Computed values

AlCo₃Pt₂ (P2/m, monoclinic); PET-OMat-S (machine-learned potential); B0: 170 GPa
CaRu₂S₂O₄ (C2, monoclinic); MACE-MPA-0 (machine-learned potential) (remark: doubtful: it relaxed to a cell whose proportions differ from the given one's by over 8%); B0: 66 GPa
LaCu2Au (P4/mmm); DFT (PBEsol); B0: 79 GPa
GeHfO₄ (Cmmm, orthorhombic); PET-OMAD-S+D3(BJ) (machine-learned potential); B0: 230 GPa; vs observed: GeHfO4 (I41/a): bulk modulus = 242 GPa
Ba₂Al₃Ge (P6̄m2, hexagonal); SevenNet-0 (machine-learned potential); B0: 32 GPa
MgTiPtCu (F-43m); HSE06 hybrid DFT; B0: 140 GPa
La₂LiZnSi₂ (P6̄m2, hexagonal); PET-OMAD-S (machine-learned potential); B0: 65 GPa
ordered Ba₀.₅Sr₀.₅Mg₂As₂ (C2/m, monoclinic); r2SCAN meta-GGA; B0: 51 GPa
LaZnSi (I4₁md, tetragonal); HSE06 hybrid DFT; B0: 79 GPa
V₂MoMn (F4̄3m, cubic); DFT (PBEsol); B0: 249 GPa
Ba₃SeO₆ (R3̄, rhombohedral); PET-OMat-S+D3(BJ) (machine-learned potential); B0: 99 GPa
YZrPSe (R3m); DFT (PBEsol); B0: 104 GPa